compound & space group & case & method & ⁶⁹Ga nuclear quadrupole coupling eQV_zz/h [MHz] & spin density integrated over the atom's Voronoi cell [electrons] \\
\hline
wurtzite gallium nitride & P63mc, #186 & Al-for-Ga substitution adjacent to a native N interstitial, charge +2, spin 1/2, about C1 symmetry, nucleus: Ga with 4 N at 1.88 to 2.12 Å, 2.62 Å from the atom with the most spin & DD-PBE0 on HSE06 geometries & 80.2 & 0.022 \\